Calculations on Cd<sub>4</sub>MgZn<sub>3</sub>O<sub>8</sub> [P1, triclinic] with WC (remark: doubtful: it includes the strain energy of another functional's geometry) yield an energy of mixing from CdZnO2 and CdMgO2 in the Cm structure of -0.629 meV/atom.